Computed values

Task: estimate the HSE06 on r2SCAN geometries result for an O atom (of a hydroxyl; neighbours Ga at 2.01 Å (which has 4 O), Zn at 2.09 Å (5 O), In at 2.23 Å (5 O); H at 0.975 Å; 0.98 Å from the defect) at an O vacancy holding two H (charge +2; as one H on metal and a hydroxyl; the missing O was bonded to 2 In, 1 Ga and 1 Zn; nearest metals Ga at 1.7 Å, Zn at 2.2 Å, In at 2.3 Å, In at 2.3 Å and In at 3.7 Å) in amorphous phase of InGaZnO4 (270 K/ps quench) (remark: such values missed their lab check; a learned potential made the glass).
Answer: ¹⁷O NMR quadrupolar coupling parameter C_Q -5.87 MHz and asymmetry η_Q of the quadrupole coupling tensor 0.49

Task: estimate the r2SCAN+rVV10 result for MoCl5 adsorbed on a full inhibitor layer of bis(dimethylamino)dimethylsilane (bound by SiMe2(NMe2)2 + H* → SiC4H12N* + C2H7N; 2.3 per nm²) on hydroxylated monoclinic ZrO2(-111), with 4.5 bridging OH per nm² (1.33 nm² cell) (remark: the reference layer relaxed to a lower form).
Answer: shortest distance from the molecule's Cl to an inhibitor's H 2.81 Å, z(Mo, precursor) − z(top heavy atom, undisturbed layer) 2.8 Å and net Bader charge of the adsorbed molecule -0.09 e

Q: What does transition-state theory on rev-vdW-DF2//r2SCAN+rVV10 give for the reaction O-H* + Hf(OtBu)4 → O-Hf(OtBu)3* + tBuOH (Hf(OtBu)4 = tetrakis(tert-butoxo)hafnium) on amorphous Al2O3 with 7.2 OH per nm² (2.22 nm² cell, gas at 10 Pa) (remark: this method missed its lab check on sticking probabilities; an approximate top, which may be no true saddle; one patch of a glass that a learned potential made; other bonds change too; the slab has a lower form)?
A: The log10 k_r (reverse reaction, k_r in s⁻¹) at 250 °C is 10.5 and the log10 of the probability of reaction per gas-surface collision at 250 °C is -0.1.

Q: What does HSE06-D3(BJ)//r2SCAN+rVV10 give for the reaction Al(C2H5)2* + F* + C2H6(g) → Al(C2H5)3* + HF(g) at the added Al atom (originally bonded to 5 F) on α-AlF3(01-12) with one added AlF3 unit (1.92 nm² cell) (remark: not checked against measurements; a state may be metastable)?
A: The reaction energy of the ligand's uptake is 2.83 eV.

Q: What does DFT-r2SCAN give for a Ga atom (bonded to 4 O and 1 H; to 4 O without the defect; 1.87 Å from the defect) at an O vacancy holding two H (charge 0; as two H on metals; the missing O was bonded to 3 In and 1 Zn; nearest metals Zn at 2.1 Å, In at 2.2 Å, In at 2.3 Å, In at 2.5 Å and Zn at 3.1 Å) in amorphous In-Ga-Zn-O (In:Ga:Zn = 4:2:3) (remark: not checked against measurements; a learned potential made the glass; with the core hole its sign may differ)?
A: The Ga 1s XPS binding energy shift (initial-state approximation) referenced to the mean of all Ga sites in the defect-free film is 0.15 eV and the initial-state chemical shift of the Ga 1s XPS binding energy from the same atom's defect-free value is 0.15 eV.

Q: What does PBE0-D3(BJ)//ωB97X-D3(BJ) give for cleavage of the CFCl–Cl bond in gas-phase CFCl2 (remark: not checked against measurements)?
A: The bond strength (BDE, 0 K) is 2.81 eV.

Task: estimate the PBEsol on rescaled r2SCAN geometries result for a freestanding 0.63 nm (100) film of cubic molybdenum (No. 229) (4 atomic layers, 300 K, current along [001]) (remark: not checked against measurements; functionals differ widely on its moments).
Answer: ballistic Landauer conductance per width 11.2 G₀/nm, area-normalized ballistic conductance 1.39 ×10¹⁵ S/m², ballistic G/A as a fraction of the bulk value 1.06 and conductivity normalised by its bulk value at the same constant τ 0.522

Task: estimate the transition-state theory with Eckart tunneling on PW6B95-D3(BJ)//ωB97X-D3(BJ) result for the gas-phase oxidative addition Mo(CH2CHCH2)Cp(CO) + CH3CH2I → Mo(CH2CHCH2)(C2H5)CpI(CO) (remark: the same calculation in ωB97M-V missed its lab check on rates; may be far slower at low pressure; backside and radical paths weren't searched).
Answer: log₁₀ of the second-order rate constant (cm³ molecule⁻¹ s⁻¹) in the infinite-pressure limit at 100 °C -22.3, log₁₀ of the second-order rate constant (cm³ molecule⁻¹ s⁻¹) in the infinite-pressure limit at 200 °C -20.9, log₁₀ of the second-order rate constant (cm³ molecule⁻¹ s⁻¹) in the infinite-pressure limit at 300 °C -20.0 and log₁₀ of the second-order rate constant (cm³ molecule⁻¹ s⁻¹) in the infinite-pressure limit at 400 °C -19.4

Q: What does r2SCAN+rVV10//rev-vdW-DF2 give for splitting of CH3NH* into CH3* + NH* on the mixed aluminum/iridium-terminated IrAl(110) surface (remark: not checked against measurements)?
A: The Δ_rE for separately adsorbed species is -0.14 eV.

Q: What does DFT-HSE06 give for the Mn_Ga defect in zinc-blende gallium monoarsenide (with the pure elements as reservoirs) (remark: a hybrid suits this metal reservoir poorly; not checked against measurements)?
A: The E_form (E_F at midgap) is 0.04 eV, the most stable charge state with the Fermi level at midgap is -1 e, the defect formation energy at the valence band maximum (q = 0) is 0.50 eV and the defect formation energy at the valence band maximum (q = -1) is 0.72 eV.

Q: What does optB88-vdW//r2SCAN+rVV10 give for tricarbonyl(trimethylenemethane)ruthenium adsorbed on a full inhibitor layer of 3-hexyne (bound by hexyne → C6H9* + ½ H2; 3.4 per nm²) on pristine W(110) (1.48 nm² cell) (remark: not checked against measurements)?
A: The non-dissociative adsorption energy (negative if bound) is -0.60 eV.

Task: estimate the CCSD(T)//ωB97X-D3(BJ) result for the gas-phase dissociative electron attachment e⁻ + Ta(O)Me → TaO⁻ + CH3 (remark: not checked against measurements).
Answer: thermochemical threshold at 0 K 1.63 eV

Task: estimate the ωB97M-V/SMD//B3LYP-D4 result for the aqueous cleavage of the Si-O bond of Si(OH)2F-OSiH3 (a cluster model of SiO2) by water (helped by NH4⁺) (3 further explicit waters, etchant at 1 mol/L, associative path) (remark: this method missed its lab check).
Answer: gas-phase electronic energy term in the Gibbs free energy barrier ΔG‡ at 25 °C 17.7 kJ mol⁻¹, continuum solvation contribution to ΔG‡ at 25 °C -31.2 kJ mol⁻¹, ΔZPE‡ at 25 °C 12.4 kJ mol⁻¹, ΔH‡_thermal (25 °C, excl. ZPE) -4.2 kJ mol⁻¹ and entropy term (-TΔS) of the free energy barrier at 25 °C 62.9 kJ mol⁻¹

Task: estimate the CCSD(T)//ωB97X-D3(BJ) result for the EI fragmentation CuCl(CO) + e⁻ → [CO]⁺ + CuCl + 2e⁻ (gas phase) (remark: not checked against measurements).
Answer: thermochemical threshold at 0 K 15.89 eV

Q: What does DD-PBE0 on HSE06 geometries give for F on O's site next to interstitial F in monoclinic HfO2 (P21/c) (charge -1, spin 1/2, on the O site with 3 Hf at a mean 2.08 Å, about C1 symmetry, nucleus: Hf with 6 O at 2.12 to 2.23 Å and 2 F at 2.30 to 2.65 Å, with the most spin)?
A: The site spin magnetisation (Voronoi-cell integration) is 0.298 electrons.

Q: What does PBEsol + Boltzmann transport with a constant mean free path give for cubic Pt2 Y1 (No. 227) (r2SCAN structure) (remark: the same calculation in r2SCAN missed its lab check)?
A: The apparent carrier density 1/(e·abs(⟨R_H⟩)) at 295 K is 2.38 ×10²² cm⁻³ and the μ_H/λ at 295 K (mean free path λ in nm) is 1.55 cm²/Vs.

Q: What does DFT-HSE06 give for the Li_i defect in B-ditantalum pentoxide (No. 15) (with the pure elements as reservoirs) (remark: a lower state may be missing; not converged with the cell's size; not checked against measurements)?
A: The defect formation energy at the valence band maximum (q = 0) is -0.99 eV.

Q: What does PBEsol on HSE06 geometries give for the V_Si defect in zircon (ZrSiO4) (charge -1, spin 1/2, about C1 symmetry) (remark: the state is in doubt)?
A: The integrated spin density summed over all O sites is 0.99 electrons, the integrated spin density summed over all Si sites is 0.00 electrons and the integrated spin density summed over all Zr sites is 0.01 electrons.

Q: What does r2SCAN+rVV10 with HSE06 band edges give for the As_S defect in 3R-moly disulfide (No. 160) (on the 3a site with 3 Mo neighbours at a mean 2.40 Å, with the pure elements as reservoirs) (remark: not checked against measurements)?
A: The E_form (E_F at midgap) is 1.37 eV and the most stable charge state with the Fermi level at midgap is -1 e.

Task: estimate the r2SCAN-D4//ωB97X-D3(BJ) result for the gas-phase dissociation MoEtCl4 → MoEtCl3 + Cl (remark: not checked against measurements).
Answer: bond strength (BDE, 0 K) 2.33 eV

Task: estimate the LAK on r2SCAN geometries result for an O atom (neighbours Ga at 1.83 Å (which has 4 O), Ga at 1.87 Å (4 O), Ga at 1.90 Å (4 O); 2.7 Å from the defect) at interstitial H (charge 0; as a hydroxyl; nearest metals Ga at 2.1 Å, Ga at 2.5 Å, Ga at 2.6 Å, Ga at 3.0 Å and Ga at 3.0 Å) in a-Ga2O3 (remark: not checked against measurements; a learned potential made the glass; it may ionize in a larger cell; this form is never the stable one in HSE06).
Answer: isotropic component of the ¹⁷O hyperfine tensor -108 MHz, principal value of A(¹⁷O) with the smallest magnitude -98.0 MHz, intermediate-magnitude principal component of the oxygen-17 hyperfine interaction -99.0 MHz and largest-magnitude ¹⁷O A-tensor principal component -127 MHz

Q: What does DFT-r2SCAN give for Li on Ru's site at the top of the slip by 1/3[-12-10] on (10-10) in Ru (P63/mmc) (remark: not checked against measurements)?
A: The E_seg at the site nearest the fault plane, negative for binding is -0.441 eV and the E_seg at the most stable site near the fault, negative for binding is -0.510 eV.

Task: estimate the RPBE//rev-vdW-DF2 result for cyclo[CH(SiI)CHCHCHCH] adsorbed on Ni-terminated δ-Ni2Si(100) (axes b < a < c) (remark: the same calculation in rev-vdW-DF2 missed its lab check).
Answer: formation energy w.r.t. HI(g) + SiH4(g) + CH4(g) + H2(g) 4.80 eV

Q: What does DFT-r2SCAN give for an O atom (bonded to 3 In and 1 Zn; to 2 In and 1 Zn without the defect; 2.98 Å from the defect) at interstitial H (charge +1; as a hydroxyl; nearest metals Zn at 2.5 Å, In at 2.6 Å, In at 2.7 Å, In at 3.1 Å and Ga at 3.2 Å) in amorphous In-Ga-Zn-O (In:Ga:Zn = 5:1:6) (remark: not checked against measurements; a learned potential made the glass; without the cell's charged background, about 0.2 eV higher per unit of positive charge; with the core hole its sign may differ)?
A: The O 1s XPS binding energy shift (initial-state approximation) referenced to the mean of all O sites in the defect-free film is 0.15 eV and the initial-state chemical shift of the O 1s XPS binding energy from the same atom's defect-free value is 0.42 eV.